With DFT (r2SCAN), we obtain for Ti5Ru (#194) a site-projected magnetic moment of Ru of -0.11 μ_B.
With r2SCAN+rVV10, we obtain for Y5CuBi3 (#189) a site-projected magnetic moment of Cu of 0.05 μ_B.
With DFT (r2SCAN), we obtain for CoNiIr (#63) a site-projected magnetic moment of Co of 2.05 μ_B, a site-projected magnetic moment of Ni of 0.85 μ_B and a site-projected magnetic moment of Ir of 0.69 μ_B.
With r2SCAN+rVV10, we obtain for Ba2SrCu (#63) a site-projected magnetic moment of Sr of 0.03 μ_B.